Simulation summary

crystal, system, method, remark, result
amorphous HfO2 surface bearing 6.7 OH groups per nm², "reaction O-H* + MoCl5 → O-MoCl4* + HCl at a full inhibitor layer of butanethiol (bound by BuSH + OH* → C4H9S* + H2O; 3.3 per nm²), less one molecule per cell,, 1.19 nm² surface unit cell", r2SCAN+rVV10, not checked against measurements; one patch of a glass that a learned potential made, apparent activation energy relative to the separated reactants -1.20 eV
gas-phase dissociation SiPhCl3⁺ → SiCl3⁺ + Ph, -, ωB97M-V//ωB97X-D3(BJ), not checked against measurements, dissociation energy D_0 2.95 eV
conversion of IrF2* + H* into IrF* + HF* on the Si-terminated IrSi(011) slab (bulk cell with b < a < c), -, optB88-vdW//rev-vdW-DF2, the same calculation in rev-vdW-DF2 missed its lab check; an earlier saddle may be higher, activation barrier with respect to the separately adsorbed reactants 0.07 eV
bare Mo(110), "Cl atom (in Cl2Ti; bonded to Ti, and to 3 Mo of the surface) of the adsorbed product of the step TiCl3* → TiCl2* + Cl* (earlier: TiCl4 dissociates at its bond to Cl), coverage 0.89 per nm²", r2SCAN ΔSCF on r2SCAN+rVV10 geometries, "its lab check passed, but had no case like this; the product may have lower forms", binding energy Eb of the chlorine 2p3/2 level with respect to the Fermi energy after calibration to one experimental line 199.88 eV
isolated system of one neutral sulfur atom and one neutral nickel atom, "lowest-energy state found, with respect to the isolated atoms", scalar-relativistic PBE0, not checked against measurements, energy relative to the separated atoms at R = 0.2 Å 8527.5 eV; energy relative to the separated atoms at R = 0.25 Å 5337.0 eV; energy relative to the separated atoms at R = 0.3 Å 3485.6 eV; energy relative to the separated atoms at R = 0.35 Å 2343.7 eV; energy relative to the separated atoms at R = 0.4 Å 1621.0 eV; energy relative to the separated atoms at R = 0.45 Å 1159.4 eV
the gas-phase dissociative ionization e⁻ + Hthd → (CH3)3CC(OH)CHCO⁺ + tBu + 2 e⁻, "parent molecule: 2,2,6,6-tetramethyl-3,5-heptanedione (enol)", r2SCAN-D4//ωB97X-D3(BJ), -, thermodynamic energy threshold E_thr at 0 K 9.30 eV
polar Pca2₁ phase of ZrO2 with 3.12 cat.% La and F on 1.56% of anion sites, "cell and ions relaxed to zero stress, single Zr31LaO63F SQS cell", LDA, -, "⟨ε^S⟩, static relative permittivity 24.9; εaa(0) at fixed strain, a being the long axis 21.4; static dielectric constant along b at fixed strain 27.0; static k value along the polar c axis at fixed strain 26.2"
Lu-doped rocksalt Al0.67Sc0.33N with 8.33% of the cation sites substituted, "cell and ions relaxed to zero stress, single Al28Sc16Lu4N48 SQS cell", HSE06 on r2SCAN+rVV10 geometries, the same calculation in r2SCAN+rVV10 missed its lab check, energy referenced to the wurtzite polymorph 114.3 meV per formula unit
a shorted capacitor of wurtzite Al0.67Sc0.33N (0001) between Ru(0001) electrodes, "8 cation planes thick, ordered alloy with zigzag chains of the rarer cation, hcp Ru strained to fit the film, abrupt single-domain model, planes counted from the interface that the polarization points away from", r2SCAN+rVV10, not checked against measurements, average Bader charge of the cations in cation plane 1 2.20 e; average Bader charge of the cations in cation plane 2 2.23 e; average Bader charge of the cations in cation plane 3 2.23 e; average Bader charge of the cations in cation plane 4 2.23 e; average Bader charge of the cations in cation plane 5 2.23 e; average Bader charge of the cations in cation plane 6 2.23 e
clean (0001)-oriented α-Al2O3 surface, "F atom (bonded to C, and to Al of the surface) of intact adsorbed CF4, surface coverage 0.73 nm⁻²", r2SCAN ΔSCF on r2SCAN+rVV10 geometries, not checked against measurements, "F 1s binding energy shift relative to F bonded to C in gas-phase CF4 -0.16 eV; initial-state component of the F 1s binding energy shift with respect to F bound to C in gaseous CF4 1.41 eV; F 1s BE shift due to final-state effects, referenced to F bound to C in CF4 vapor -1.57 eV"
"TiO2(001) (anatase, hydroxylated, terminal OH at 4.7 nm⁻²)", "surface O atom (bonded to Ti, and to Zn of the adsorbate; accepting an H bond from O; 0.1 Å below the adsorbate-free surface's top heavy atom) beside the adsorbed product of the step O-H* + ZnEt2 → O-ZnEt* + C2H6, surface coverage 0.78 nm⁻²", r2SCAN ΔSCF on r2SCAN+rVV10 geometries, "its lab check passed, but had no case like this; the real surface's full reconstruction is left out; the product may have lower forms", "O 1s core-level binding energy (CLBE, from the surface's pre-adsorption vacuum level, aligned to one measured peak) 535.65 eV; O 1s binding energy shift relative to the substrate peak 0.00 eV; O 1s core-level shift excluding final-state screening, relative to the same line of the substrate -0.37 eV; relaxation contribution to the O 1s chemical shift with respect to the substrate peak 0.37 eV"
hydrogen-terminated Si(111) surface, "reaction GeH2(g) + H* → GeH3* (insertion in a surface bond) at a surface Si atom, 1.15 nm² surface cell", rev-vdW-DF2//r2SCAN+rVV10, not checked against measurements; a lower path may exist, energy barrier relative to the adsorbed reactants 0.14 eV; energy of the transition state with respect to the infinitely separated reactants -0.74 eV; ΔE‡_rev 1.34 eV
elementary step *OH → *H + *O on Ir(111), -, RPBE//rev-vdW-DF2, -, activation energy from the adsorbed reactant 0.97 eV
the reaction Mo((CH3)3CN)* → Mo* + (CH3)3CN* on Mo/Si-terminated tetragonal MoSi2(110), -, harmonic transition-state theory on r2SCAN+rVV10//rev-vdW-DF2, the same calculation in rev-vdW-DF2 missed its lab check on barriers; the saddle is mainly another motion than the bond's breaking, "200 °C forward rate constant, log10(k/s⁻¹) 8.1; 300 °C forward rate constant, log10(k/s⁻¹) 8.8; 400 °C forward rate constant, log10(k/s⁻¹) 9.2; log10 of the reverse rate coefficient in s⁻¹ per surface site at 300 °C, for unit coverages of the reacting species 7.4"
clean amorphous InGaZnO4 surface after O-to-S exchange at 0.9 sites per nm², surface unit cell of 1.16 nm², r2SCAN+rVV10, from a provisional projection; one patch of a glass that a learned potential made, "avg. ICOHP (Zn–O back bonds, intact), before modification, surface Zn binding 1 added S -1.80 eV; post-modification mean ICOHP of surviving back bonds to O at surface Zn bonded to 1 added S -1.77 eV"
alpha-quartz SiO2, "Mg atom occupying a Si lattice site next to H in an interstitial position, spin magnetic moments of 1 and 0 μB in charge states 0 and -1, respectively", DD-r2SCAN, "such barriers missed their lab check, and real ones can be far lower", "Eb (Marcus), hole capture, q = -1 0.52 eV"